Computed values

ErSnGe(001) surface in Cmcm, film thickness 4.0 Å by r²SCAN => workfunction 3.7 eV
Mg3YCu3 in P63/m, (0001) surface, 8.7 Å film by SOGGA => workfunction 3.7 eV